DFT results

At the DFT (r2SCAN) level, tetragonal C3 Nb1 Ta1 Ti1 (P4mm) shows a phonon-limited resistivity at 300 K of 23.7 μΩ cm.

According to DFT (PBEsol), tetragonal Al4 Ca1 Ga3 (P4/mmm) has a phonon-limited resistivity at 300 K of 22.0 μΩ cm.

At the DFT (PBEsol) level, W6PtGa (Pm-3) shows a phonon-limited resistivity at 300 K of 39.4 μΩ cm.

At the DFT (r2SCAN) level, RhPt (Pmmn) shows a phonon-limited resistivity at 300 K of 10.4 μΩ cm.

According to DFT (r2SCAN), orthorhombic Ir1 Ru7 (Fmm2) has a phonon-limited resistivity at 300 K of 7.4 μΩ cm.

According to DFT (PBEsol), orthorhombic N2 Ti1 V1 W2 (Imm2) has a phonon-limited resistivity at 300 K of 25.3 μΩ cm.

At the DFT (r2SCAN) level, tetragonal Ga3 Ru2 (I4/mmm) (on the lattice of Ru2Al3) shows a phonon-limited resistivity at 300 K of 22.3 μΩ cm.

At the DFT (PBEsol) level, rhombohedral Ge1 Ir1 Sr2 (R3m) (on the lattice of Sr2NiGe) shows a phonon-limited resistivity at 300 K of 44.5 μΩ cm.

At the DFT (r2SCAN) level, tetragonal Al7 La2 Mg1 (P-4m2) shows a phonon-limited resistivity at 300 K of 38.6 μΩ cm.

According to DFT (r2SCAN), BaCuSn (Imm2) (on the lattice of BaAgSn) (remark: doubtful) has a phonon-limited resistivity at 300 K of 100.1 μΩ cm.

According to DFT (PBEsol), tetragonal Ag1 Mg4 Zr1 (P4/mmm) (remark: doubtful) has a phonon-limited resistivity at 300 K of 14.3 μΩ cm.

At the DFT (PBEsol) level, tetragonal Ge1 Ti1 Zr1 (P4/nmm) shows a phonon-limited resistivity at 300 K of 34.8 μΩ cm.

At the DFT (PBEsol) level, orthorhombic Ta2 Ti1 W3 (Amm2) shows a phonon-limited resistivity at 300 K of 13.6 μΩ cm.

According to DFT (PBEsol), orthorhombic Cu1 Ta1 (Cmcm) has a phonon-limited resistivity at 300 K of 35.5 μΩ cm.

At the DFT (PBEsol) level, orthorhombic Ag1 Ga1 In1 (Ima2) shows a phonon-limited resistivity at 300 K of 16.3 μΩ cm.

According to DFT (r2SCAN), YRh4P3 (P4/mmm) has a phonon-limited resistivity at 300 K of 28.8 μΩ cm.

According to DFT (r2SCAN), tetragonal Ag2 Ba1 In1 Sn1 (I-4m2) has a phonon-limited resistivity at 300 K of 25.8 μΩ cm.

At the DFT (r2SCAN) level, MoAl5 (P-62m) shows a phonon-limited resistivity at 300 K of 30.3 μΩ cm.

At the DFT (PBEsol) level, tetragonal Ru3 Ti4 W1 (I4/mmm) shows a phonon-limited resistivity at 300 K of 19.4 μΩ cm.

At the DFT (r2SCAN) level, Ba2ZrTaO6 (Fm-3m) shows a phonon-limited resistivity at 300 K of 16.2 μΩ cm.

At the DFT (PBEsol) level, Ti2As (P-62m) (remark: doubtful) shows a phonon-limited resistivity at 300 K of 227.0 μΩ cm.

At the DFT (r2SCAN) level, tetragonal Ga3 Pd1 Sr1 (I4mm) (on the lattice of SrPdAl3) shows a phonon-limited resistivity at 300 K of 17.6 μΩ cm.

According to DFT (PBEsol), HfZr3Ge2N2 (P3m1) has a phonon-limited resistivity at 300 K of 18.8 μΩ cm.

At the DFT (r2SCAN) level, cubic Pt1 Sn1 Ti6 (Pm-3) shows a phonon-limited resistivity at 300 K of 122.8 μΩ cm.

At the DFT (r2SCAN) level, rhombohedral N2 Nb3 (R-3c) shows a phonon-limited resistivity at 300 K of 47.4 μΩ cm.

According to DFT (r2SCAN), orthorhombic Ca1 Cu1 Zn1 (Imma) has a phonon-limited resistivity at 300 K of 16.8 μΩ cm.

According to DFT (PBEsol), tetragonal Ba1 O6 Sr1 Ta2 (P4/mmm) (+1.2% shear strain between [001] and [110]) has a phonon-limited resistivity at 300 K of 9.4 μΩ cm.

At the DFT (r2SCAN) level, orthorhombic ordered W$_{0.75}$Mo$_{0.25}$ (Immm) shows a phonon-limited resistivity at 300 K of 5.4 μΩ cm.

According to DFT (r2SCAN), Hf2TiN2 (R3m) (on the lattice of Hf2ZrN2) (remark: doubtful) has a phonon-limited resistivity at 300 K of 202.2 μΩ cm.

At the DFT (PBEsol) level, tetragonal As1 La1 O1 Ru1 (P4/nmm) shows a phonon-limited resistivity at 300 K of 27.7 μΩ cm.

According to DFT (r2SCAN), cubic C1 Mg2 Rh6 (Fm-3m) has a phonon-limited resistivity at 300 K of 15.9 μΩ cm.

At the DFT (r2SCAN) level, tetragonal Mo1 Ni1 Si2 (P4/nmm) (remark: doubtful) shows a phonon-limited resistivity at 300 K of 36.8 μΩ cm.